Simulation summary

## B4 Nb1 Ta2 (Immm)
PBEsol results
remark: without LO-TO splitting
highest Γ-point phonon frequency: 769 cm-1

## La1 Ni2 P2 (I4/mmm)
PBEsol results
remark: without LO-TO splitting
highest Γ-point phonon frequency: 331 cm-1